Calculated properties

monoclinic ZrO<sub>2</sub>, Ga<sub>Zr</sub>-Ge<sub>Zr</sub> pair, charge 0, spin 1/2, about C1 symmetry, nucleus: Zr with 7 O at 2.02 to 2.37 Å, 2.37 Å from the atom with the most spin by DD-PBE0 on HSE06 geometries (remark: a lower, rearranged state exists; the isotropic part is numerically unsure by about 3 MHz; the isotropic part lacks core polarization) -> a<sub>iso</sub>(⁹¹Zr) -5.84 MHz
HfZrO<sub>4</sub> in Pc, F<sub>O</sub>-W<sub>Hf</sub> pair, polar orthorhombic phase, Hf and Zr in alternate (001) planes, charge -1, spin 1, on the O site with 2 Hf and 1 Zr at a mean 2.11 Å, about C1 symmetry, nucleus: Zr with 7 O at 2.07 to 2.34 Å and 1 W at 2.81 Å, 2.81 Å from the atom with the most spin by r²SCAN on HSE06 geometries (remark: hardly checked against measurements for such a metal; the isotropic part is numerically unsure by about 3 MHz; the isotropic part lacks core polarization; in a test radical the isotropic part was over 25% off the all-electron value) -> a<sub>iso</sub>(⁹¹Zr) 3.25 MHz
zircon-type ZrSiO<sub>4</sub>, F<sub>O</sub>-H<sub>i</sub> pair, charge -1, spin 1/2, about C1 symmetry, nucleus: Zr with 7 O at 2.19 to 2.35 Å and 1 F at 2.30 Å, with the most spin by DD-PBE0 on HSE06 geometries (remark: hardly checked against measurements for such a metal; much of the isotropic part may be the PAW potential's error; the isotropic part is numerically unsure by about 3 MHz; the orbital term is left out, and may be large; the isotropic part lacks core polarization) -> a<sub>iso</sub>(⁹¹Zr) 154 MHz
α-quartz SiO2 in P3221, Zr on Si's site next to interstitial Cu, charge +2, spin 1/2, about C1 symmetry, nucleus: Zr with 4 O at 1.88 to 2.06 Å, part of the defect, 3.0 Å from the atom with the most spin by PBEsol on HSE06 geometries (remark: hardly checked against measurements for such a metal; the isotropic part is numerically unsure by about 3 MHz; the isotropic part lacks core polarization) -> a<sub>iso</sub>(⁹¹Zr) 5.53 MHz
w-AlN, Ti<sub>Al</sub>-Zr<sub>Al</sub> pair, charge -1, spin 1/2, about Cs symmetry, nucleus: Zr with 5 N at 2.09 to 2.59 Å, part of the defect and with the most spin by PBEsol on HSE06 geometries (remark: hardly checked against measurements for such a metal; the ground state is unsure; much of the isotropic part may be the PAW potential's error; the isotropic part is numerically unsure by about 3 MHz; the orbital term is left out, and may be large; the isotropic part lacks core polarization) -> a<sub>iso</sub>(⁹¹Zr) 13.4 MHz
monoclinic HfO2 in P21/c, La on Hf's site next to Zr on Hf's site, charge +2, spin 3/2, about C1 symmetry, nucleus: Zr with 7 O at 2.05 to 2.19 Å, part of the defect, 7.86 Å from the atom with the most spin by r²SCAN on HSE06 geometries (remark: the isotropic part is numerically unsure by about 3 MHz; the isotropic part lacks core polarization; in a test radical the isotropic part was over 25% off the all-electron value) -> a<sub>iso</sub>(⁹¹Zr) 4.22 MHz